Mo3WO12 (Cm), +3% biaxial strain in the (001) plane by SOGGA11 (remark: doubtful) => electron effective mass 1.41 electron masses
RbYbO2 (R-3m) by PBEsol => electron effective mass 0.55 electron masses
Mg3Cd3S4Se2 (P3m1), +3% biaxial strain in the (0001) plane by r2SCAN => electron effective mass 0.21 electron masses
carbon dioxide (Pa-3), at 1.5 GPa by TASK (remark: doubtful) => electron effective mass 6.41 electron masses
InAl2As3 (Imm2), +2% uniaxial strain along [001] by LDA => electron effective mass 0.07 electron masses
Ga2SeSTe (Cc) by PBEsol => electron effective mass 0.35 electron masses
KAlO2 (Pbca), -1.6% biaxial strain in the (001) plane by r2SCAN+rVV10 => electron effective mass 0.43 electron masses
In2Ga3P5 (Imm2), -1.6% biaxial strain in the (100) plane by PBEsol => electron effective mass 0.37 electron masses
GaNF (C2/m) by LDA => electron effective mass 1.27 electron masses
SrAg2GeS4 (Pmn21), -1.5% biaxial strain in the (100) plane by PBEsol => electron effective mass 0.20 electron masses
C5H9NO3S (P1) by SCAN => electron effective mass 3.10 electron masses
Ag3P11 (Cm), at 3 GPa by vdW-DF3-opt1 => electron effective mass 0.48 electron masses